Simulation summary

Within r²SCAN+rVV10, the etch step (*Si)2Si(OH)2 + HF(g) → (*Si)SiF(OH)2 + *SiH (HF breaking the Si-Si back bond; once the site has reacted with 1 H2O) on Si(100)-(2×1), with one H on each dimer atom (1.18 nm² cell) is found to have a zero-point energy correction to the activation barrier, relative to the adsorbed state of -0.13 eV, a ΔZPE‡ (separated reactants → TS) of -0.04 eV, a zero-point energy change upon adsorption prior to reaction of 0.09 eV and a zero-point energy correction to the reaction energy, from separated reactants to product of 0.03 eV. Within r²SCAN+rVV10, the reaction PHC(CH3)3* → PC(CH3)3* + H* (decomposition of an adsorbed fragment; the group's H moves to a surface Ge atom that is three or more bonds from its site, and its P atom bonds to a surface Ge atom that is two bonds from its site) at the two atoms of one dimer (Ge-PHC(CH3)3 and Ge-H) on otherwise clean 1 ML Ge/Si(001)-(2×1) (slab model with a 2.36 nm² lateral cell) is found to have a ZPE correction to Ea of -0.10 eV and a ZPE contribution to the reaction energy ΔE of -0.02 eV. Within r²SCAN+rVV10, the reaction O-Hf(NEt2)3* → O-Hf(NHEt)(NEt2)2* + CH2=CH2 (alkene elimination; following O-H* + Hf(NEt2)4 → O-Hf(NEt2)3* + HNEt2; the grafted Hf is bonded to one O and one OH of the surface) on α-cristobalite SiO2(101) with 4.9 single Si-OH groups per nm² (slab model with a 1.63 nm² lateral cell) is found to have a zero-point correction to the activation barrier (from an intermediate) of -0.24 eV and a zero-point energy correction to the reaction energy to the separated products of -0.14 eV.